{"compound": "zinc monosulfide", "space_group": "F-43m", "system": "Be_Zn at the (111) intrinsic stacking fault, net charge 0 e", "method": "PBEsol on r2SCAN geometries", "remark": "not checked against measurements", "segregation energy at the site closest to the fault plane (negative = bound) [eV]": 0.016, "E_seg at the most stable site near the fault, negative for binding [eV]": -0.001}
{"compound": "carbon", "space_group": "Fd-3m", "system": "Zr_C at the (111) intrinsic stacking fault, net charge 0 e", "method": "PBEsol on rescaled r2SCAN geometries (VASP)", "remark": "not checked against measurements; a lower structure may be missing", "segregation energy at the site closest to the fault plane (negative = bound) [eV]": -0.779}
{"compound": "elemental tantalum", "space_group": "Im-3m", "system": "substitutional Zn on the Ta site at the maximum of the generalized stacking fault energy (GSFE) curve for 1/2[1-11] slip on the (110) plane", "method": "r²SCAN", "remark": "not checked against measurements", "segregation energy at the site closest to the fault plane (negative = bound) [eV]": -0.130, "Δγ per 1% of sites (dilute random solution estimate) [mJ/m²]": -3.2}
{"compound": "gold", "space_group": "Fm-3m", "system": "Hf substituting for Au at the (111) coherent twin boundary", "method": "PBEsol on rescaled r2SCAN geometries (VASP)", "remark": "not checked against measurements", "segregation energy at the site closest to the fault plane (negative = bound) [eV]": 0.042, "E_seg at the most stable site near the fault, negative for binding [eV]": -0.005}